HSE12s predicts that CdAu2Ti [Fm-3m] has a density of states within about 0.2 eV of the Fermi level of 0.451 states/eV per atom and a mean Fermi velocity of 6.008 10⁵ m/s. HSE06 predicts that InAgTe2 [R3m] has a density of states within about 0.2 eV of the Fermi level of 0.060 states/eV per atom. PBEsol gives AuNb2B2 [Cmmm] a density of states within about 0.2 eV of the Fermi level of 0.377 states/eV per atom, a shear modulus (Hill average) of 128.0 GPa, a Young's modulus (Hill average) of 324.5 GPa, a Drude plasma energy (mean over directions) of 4.329 eV, a resistivity times mean free path, ρλ (mean over directions) of 14.32 10⁻¹⁶ Ω m² and a Poisson's ratio (Hill average) of 0.268. r²SCAN predicts that Zr2CuAl2 [P4/mbm] (on the lattice of Zr2AuAl2) has a density of states within about 0.2 eV of the Fermi level of 0.428 states/eV per atom. LDA predicts that Ni2ScP2 [P-3m1] has a density of states within about 0.2 eV of the Fermi level of 0.799 states/eV per atom. SOGGA gives SrRu2BGe2 [P4/mmm] a density of states within about 0.2 eV of the Fermi level of 0.363 states/eV per atom. LDA gives Al4CuPt [R-3m] a density of states within about 0.2 eV of the Fermi level of 0.346 states/eV per atom. HSE06 predicts that Ge2Sn [P4/nmm] has a density of states within about 0.2 eV of the Fermi level of 0.406 states/eV per atom. LDA gives Zr3Ti3Te4 [Amm2] (+1% uniaxial strain along [100]) (remark: doubtful) a density of states within about 0.2 eV of the Fermi level of 0.682 states/eV per atom. PBEsol predicts that TaTiP [Pmmn] (in the TiVP lattice) has a density of states within about 0.2 eV of the Fermi level of 0.471 states/eV per atom, a Drude plasma energy (mean over directions) of 4.851 eV and a resistivity times mean free path, ρλ (mean over directions) of 11.61 10⁻¹⁶ Ω m². AM05 gives Cr4N [Cmmm] (pressurized to 2.5 GPa) a density of states within about 0.2 eV of the Fermi level of 1.051 states/eV per atom. optB88-vdW gives Rh2SrGeP [I4mm] (remark: doubtful: it relaxed to a cell whose proportions differ from the given one's by over 8%) a density of states within about 0.2 eV of the Fermi level of 0.448 states/eV per atom. HSE06 predicts that GaAu6Hf [P4/mmm] has a density of states within about 0.2 eV of the Fermi level of 0.284 states/eV per atom. r²SCAN gives Zn2AgRu [P4/mmm] (in the RuCuZn2 lattice) a density of states within about 0.2 eV of the Fermi level of 0.328 states/eV per atom, a Drude plasma energy (mean over directions) of 5.340 eV, a Drude plasma energy (in the basal plane) of 5.673 eV, a Drude plasma energy (along c) of 4.601 eV, a resistivity times mean free path, ρλ (mean over directions) of 11.67 10⁻¹⁶ Ω m² and a resistivity times mean free path, ρλ (in the basal plane) of 9.999 10⁻¹⁶ Ω m². LAK gives Zr2Hf2CN3 [Pmm2] a density of states within about 0.2 eV of the Fermi level of 0.293 states/eV per atom. vdW-DF3-opt2 gives ordered WSi0.5Ge1.5 [C2] a density of states within about 0.2 eV of the Fermi level of 0.429 states/eV per atom. PBEsol gives Ga2Zn2ScY [P-3m1] a density of states within about 0.2 eV of the Fermi level of 0.550 states/eV per atom, a shear modulus (Hill average) of 63.61 GPa, a Young's modulus (Hill average) of 153.5 GPa, an elastic constant C11 of 191.2 GPa, an elastic constant C12 of 51.18 GPa and an elastic constant C13 of 50.03 GPa. PBEsol gives HgPb2ZnTe4 [C2/m] (on the lattice of HgSn2ZnTe4) a density of states within about 0.2 eV of the Fermi level of 0.317 states/eV per atom. r2SCAN+SOC gives Zn2Zr3La2 [R3m] a density of states within about 0.2 eV of the Fermi level of 0.728 states/eV per atom. r²SCAN predicts that AlGaIn2Ca [I-4m2] has a density of states within about 0.2 eV of the Fermi level of 0.222 states/eV per atom, a Drude plasma energy (mean over directions) of 4.376 eV, a Drude plasma energy (in the basal plane) of 5.078 eV, a Drude plasma energy (along c) of 2.421 eV, a resistivity times mean free path, ρλ (mean over directions) of 24.00 10⁻¹⁶ Ω m² and a resistivity times mean free path, ρλ (in the basal plane) of 18.25 10⁻¹⁶ Ω m². PBEsol gives Bi2Mg6N [Fm-3m] a density of states within about 0.2 eV of the Fermi level of 0.323 states/eV per atom. TASK predicts that B3N2As [P3m1] has a density of states within about 0.2 eV of the Fermi level of 0.065 states/eV per atom. PBEsol gives RhV2C [R3m] a density of states within about 0.2 eV of the Fermi level of 0.732 states/eV per atom, a mean Fermi velocity of 2.844 10⁵ m/s, a shear modulus (Hill average) of 109.3 GPa, a Young's modulus (Hill average) of 287.9 GPa, an elastic constant C11 of 416.3 GPa and an elastic constant C12 of 181.9 GPa. HSE06 predicts that RhV2Si2 [P4/mbm] has a density of states within about 0.2 eV of the Fermi level of 0.502 states/eV per atom. MS-PBEl predicts that MoTa [Cmme] has a density of states within about 0.2 eV of the Fermi level of 0.666 states/eV per atom and a mean Fermi velocity of 6.075 10⁵ m/s. MS1 predicts that PdPtFeTa [I-4m2] (-2% isotropic strain within the (001) plane) has a density of states within about 0.2 eV of the Fermi level of 0.445 states/eV per atom, a mean Fermi velocity of 4.221 10⁵ m/s, a spin polarisation near the Fermi level of -25.70 %, a largest spin moment on one atom of 2.176 μB, an energy relative to the unstrained cell of 14.38 meV/atom and a mean in-plane stress, positive in tension of -8.019 GPa. HSE06 gives AlMg3 [Pm-3m] a density of states within about 0.2 eV of the Fermi level of 0.358 states/eV per atom. r2SCAN+SOC gives CuPtY2 [Amm2] (in the La2PtCu lattice) a density of states within about 0.2 eV of the Fermi level of 0.680 states/eV per atom. r2SCAN+rVV10 gives Cd2LaCa [Fm-3m] (in the CaLaRh2 lattice) a density of states within about 0.2 eV of the Fermi level of 0.519 states/eV per atom and a mean Fermi velocity of 5.919 10⁵ m/s. PBEsol predicts that AuTa3 [P4/mmm] has a density of states within about 0.2 eV of the Fermi level of 0.902 states/eV per atom, a mean Fermi velocity of 3.686 10⁵ m/s, a Drude plasma energy (mean over directions) of 4.964 eV, a Drude plasma energy (in the basal plane) of 4.861 eV, a Drude plasma energy (along c) of 5.163 eV and a resistivity times mean free path, ρλ (mean over directions) of 9.366 10⁻¹⁶ Ω m². PBEsol gives OsLaRa2O6 [Fm-3m] (remark: not the ground state) a density of states within about 0.2 eV of the Fermi level of 0.259 states/eV per atom, a spin polarisation near the Fermi level of 51.75 % and a largest spin moment on one atom of 1.406 μB. PBEsol+D3(BJ) predicts that Ba2MgInZn2Ga4 [C222] (-1% biaxial strain in the (001) plane) (remark: doubtful) has a density of states within about 0.2 eV of the Fermi level of 0.425 states/eV per atom.